Computed values

| compound | case | functional | remark | result |
|---|---|---|---|---|
| amorphous indium gallium zinc oxide with an atomic ratio of In:Ga:Zn = 1:1:2 | Zn atom (bonded to 3 O; to 4 O without the defect; 1.74 Å from the defect) at an O vacancy (charge 0; the missing O was bonded to 1 Ga and 3 Zn; nearest metals Ga at 1.4 Å, Zn at 1.7 Å, Zn at 2.0 Å, Zn at 2.2 Å and In at 2.9 Å) | LAK on r2SCAN geometries | such values missed their lab check; a learned potential made the glass | C_Q(⁶⁷Zn) 6.3 MHz |
| amorphous indium gallium zinc oxide with an atomic ratio of In:Ga:Zn = 1:3:6 | Zn atom (bonded to 4 O at 1.86 to 2.04 Å), undefected host, quenched structure no. 3 | DFT-r2SCAN | such values missed their lab check; a learned potential made the glass; the sign means little, as η is near 1 | C_Q(⁶⁷Zn) 19.5 MHz; EFG tensor asymmetry 0.90 |
| amorphous oxide of In and Zn in the atomic ratio 1:3 | Zn atom (bonded to 4 O; 2.74 Å from the defect) at an O vacancy holding one H (charge +1; as H on metal; the missing O was bonded to 2 In and 2 Zn; nearest metals In at 2.1 Å, Zn at 2.2 Å, In at 2.5 Å, Zn at 2.7 Å and Zn at 2.7 Å) | LAK on r2SCAN geometries | such values missed their lab check; a learned potential made the glass | C_Q(⁶⁷Zn) 35.1 MHz |
| underdense amorphous InGaZnO$_{4}$ of density 4.75 g/cm³ | Zn atom (bonded to 4 O at 1.90 to 1.99 Å), undefected host, quenched structure no. 5 | DFT-r2SCAN | such values missed their lab check; a learned potential made the glass; the sign means little, as η is near 1 | C_Q(⁶⁷Zn) 18.2 MHz; EFG tensor asymmetry 0.92 |